{"compound": "ordered FeSi0.25Ge0.75", "space_group": "Im-3m", "method": "RPA@PBEsol", "remark": "doubtful: it includes the strain energy of another functional's geometry", "E_f [eV/atom]": -0.01}
{"compound": "Mg3Cu3Sb4", "space_group": "P-43m", "method": "GGA-PBEsol", "E_f [eV/atom]": -0.02}
{"compound": "ordered InP0.2As0.8", "space_group": "R-3m", "method": "WC", "remark": "doubtful: it includes the strain energy of another functional's geometry", "E_f [eV/atom]": -0.08}
{"compound": "FeCo2PdN", "space_group": "P4/mmm", "method": "r²SCAN", "E_f [eV/atom]": -0.13}
{"compound": "Lu4CO3", "space_group": "Cmmm", "method": "SevenNet-0 (machine-learned potential)", "E_f [eV/atom]": -2.42}
{"compound": "MnNi6Sn", "space_group": "P4/mmm", "method": "MS1", "remark": "doubtful: it includes the strain energy of another functional's geometry", "E_f [eV/atom]": -0.18}
{"compound": "LuHBrI", "space_group": "P3m1", "method": "rev-vdW-DF2", "E_f [eV/atom]": -1.50}
{"compound": "Re3Co", "space_group": "P63/mmc", "method": "r²SCAN", "E_f [eV/atom]": -0.01}
{"compound": "Mg2Sn5ZnO8", "space_group": "P4mm", "method": "rev-vdW-DF2", "E_f [eV/atom]": -1.67}
{"compound": "In2TeS", "space_group": "P4/mmm", "method": "r²SCAN", "E_f [eV/atom]": -0.40}
{"compound": "FePtAl2", "space_group": "P4/mmm", "method": "RPA@PBEsol", "remark": "doubtful: it includes the strain energy of another functional's geometry", "E_f [eV/atom]": -0.68}
{"compound": "NaTaF6", "space_group": "R-3m", "method": "r²SCAN", "E_f [eV/atom]": -3.30}
{"compound": "LiNi2Ga3O8", "space_group": "Cm", "method": "PBE+U", "E_f [eV/atom]": -1.79}
{"compound": "LaCuS3", "space_group": "R-3c", "method": "AM05", "E_f [eV/atom]": -1.08}
{"compound": "YB2C", "space_group": "Pmma", "method": "r²SCAN", "E_f [eV/atom]": -0.57}
{"compound": "Pb3H4Br2", "space_group": "P-3m1", "method": "LDA", "E_f [eV/atom]": -0.25}